DFT results

According to DD-RSH-CAM, Sb on the Se site (SbSe) in ordered Mg₀.₂₅Zn₀.₇₅Se (P-43m, no. 215) (ordered alloy) has a nearest-neighbour distance d_NN of Sb (neighbour: Se), charge +4 of 2.61 Å, an antimony displacement from the lattice site in the +4 charge state of 1.58 Å, a nearest-neighbour distance d_NN of Sb (neighbour: Se), charge +3 of 2.66 Å, an antimony displacement from the lattice site in the +3 charge state of 1.18 Å, a nearest-neighbour distance d_NN of Sb (neighbour: Zn), charge +1 of 2.60 Å and an antimony displacement from the lattice site in the +1 charge state of 0.66 Å.